Computed values

HfV2Se6 (No. 12) / r2SCAN+rVV10 / atomic volume 22 A^3/atom
L12 Fe3Ga (No. 221), uniaxially strained by -1.5% along [111] / PBEsol+SOC / magnetic moment per atom 1.7 μB/atom
C18H10Cl2N2O4 (No. 14) / optB86b-vdW (remark: doubtful: it includes the strain energy of another functional's geometry) / formation energy from the elements -0.2 eV per atom
ScPd2Ga4 (R-3m), -2% uniaxial strain along [11-20] / r²SCAN / c-axis length 21.55 Å / calculated density 7.682 g/cc / average nearest-neighbor distance 2.578 Å / minimum first-shell distance around Ga 2.541 Å / distance from gallium to the furthest atom in its first coordination sphere 3.027 Å / average strain perpendicular to the loading direction 0.770 %
C2HCl5 (No. 62), uniaxially strained by +2.4% along [001] / HSE06+D3(BJ) / electron effective mass m* 1.81 m₀
Cd2InSbO6 (No. 146), using the Mg2InSbO6 cell parameters / revTPSS / computed minimum direct band gap 1.599 eV
AuInO2 (No. 166) / GGA-PBEsol / atomic volume 15 A^3/atom
C3H5NO2 (No. 2) / r2SCAN+D3(BJ) / formation energy from the elements -0.5 eV per atom
V4O9 (No. 62), uniaxially strained by +1% along [010] / r²SCAN (remark: doubtful: the average over energy may be far from the value at the Fermi level itself, and can even change the other way) / density of states N(E) averaged over approximately EF ± 0.4 eV 0.178 states/eV per atom
HfZrSn2S4Se4 (C2/m), on the lattice of HfZrTi2S4Se4 / r2SCAN+rVV10 / computed E_gap 0.0 eV
In2Ga2PSb3 (No. 156) / DFT-LDA / formation energy from the elements -0.1 eV per atom
V4S2Te3Se3 (Pm) / r2SCAN+rVV10 / atomic volume 22 A^3/atom
La2PdZnP2O2 (No. 115) / GGA-PBEsol / formation energy from the elements -1.9 eV per atom
BaPd2Si (P63/mmc), on the lattice of BaCu2Si / r²SCAN / average nearest-neighbor distance 2.680 Å / Pd-site bond length averaged over the 6 nearest neighbours 2.571 Å
WPtNi2Al4 (No. 160) / GGA-PBEsol / formation energy from the elements -0.5 eV per atom
Co5Ag3 (No. 156), ferromagnetic order / r²SCAN / atomic volume 13 A^3/atom